Simulation summary

Formula  Symmetry  Functional  Volume [Å³ per atom]
RuMoN  I-4m2  PET-OMAD-S (machine-learned potential)  11.5